First-principles data

| Crystal | Symmetry | Case | Functional | Remark | Result |
|---|---|---|---|---|---|
| self-supported h-BN sheet one atomic layer thick | - | one impact of a neutral 5 eV H atom, incident along the normal, on a line that passes 0.71 Å from B at the top and 0.73 Å from N at the top, slab at 0 K | r2SCAN molecular dynamics | one trajectory, not a mean | kinetic energy of the atoms that stay (at the run's end, after 81 fs) 0.69 eV; gain in potential energy (at the run's end, after 81 fs) 0.94 eV; energy carried off by the damping that stands for the surrounding solid (at the run's end, after 81 fs) 0.02 eV |
| oxygen vacancy in amorphous Sn–Zn–O (Sn:Zn = 1:1) | - | averaged across sites | HSE06 (relaxed in HSE06) + transition-state theory with r2SCAN prefactors | a learned potential made the glass; not checked against measurements | log10 of the lowest-barrier hop's rate per second (charge +2, the vacancy moves, at 100 °C) 5.8; log10 of the lowest-barrier hop's rate per second (charge +2, the vacancy moves, at 250 °C) 7.8; log10 of the lowest-barrier hop's rate per second (charge +2, the vacancy moves, at 400 °C) 9.0 |
| tetragonal moly disilicide | I4/mmm, tetragonal | vacancy-mediated migration of Sb, on the Si sublattice, in a pair with one Si vacancy | r²SCAN | - | Bader charge of Sb (in the lowest state) -0.09 e; magnetic moment of Sb (in the lowest state) 0 μB; relaxation volume (in the lowest state) 6.1 Å³; shortest Sb-Mo distance (in the lowest state) 2.64 Å; shortest Sb-Si distance (in the lowest state) 2.78 Å |
| the gas-phase protolysis SnCl2 + HN(CH3)2 → Sn(N(CH3)2)Cl + HCl | - | - | collision-limit rate theory on CCSD(T)//ωB97X-D3(BJ) | the same calculation in ωB97M-V missed its lab check on rates; no saddle was found, and the real rate may be far lower | log10 of an upper bound on the rate constant in cm³ molecule⁻¹ s⁻¹ (100 °C, high-pressure limit) -19.1; log10 of an upper bound on the rate constant in cm³ molecule⁻¹ s⁻¹ (200 °C, high-pressure limit) -17.2; log10 of an upper bound on the rate constant in cm³ molecule⁻¹ s⁻¹ (300 °C, high-pressure limit) -16.0; log10 of an upper bound on the rate constant in cm³ molecule⁻¹ s⁻¹ (400 °C, high-pressure limit) -15.2 |